formula & space group & case & method & remark & surface formation energy [J/m^2] \\
\hline
Li$_{2}$Lu$_{2}$Cu$_{2}$P$_{3}$ & #164 & (0001) surface & r²SCAN & - & 0.50 \\
Li2TiCl6 & P-31m & (0001) surface & r²SCAN+rVV10 & - & 0.10 \\
Ba$_{3}$PdO & #62 & (001) surface & r²SCAN+rVV10 & - & 0.51 \\
Sr$_{5}$Ge$_{3}$ & #140 & (112) surface, another cut & GGA-PBE & - & 0.57 \\
NiPt$_{2}$Zn & #123 & (101) surface & GGA-PBE & - & 1.71 \\
Lu$_{2}$HgS$_{4}$ & #227 & (100) surface & r²SCAN+rVV10 & - & 0.73 \\
CaNi$_{2}$Ge$_{2}$ & #139 & (101) surface, no spin & r²SCAN & - & 1.33 \\
Ni2B & I4/mcm & (112) surface, no spin & GGA-PBE & - & 2.25 \\
BaIr$_{2}$B$_{2}$ & #139 & (001) surface, another cut & r²SCAN & - & 1.13 \\
NpB$_{2}$ & #191 & (0001) surface & GGA-PBE & - & 2.78 \\
defect chalcopyrite ZnGa$_{2}$S$_{4}$ & #82 & (101) surface & r²SCAN+rVV10 & may be polar & 0.73 \\
ZrSi2 & Cmcm & (010) surface & r²SCAN+rVV10 & - & 2.06 \\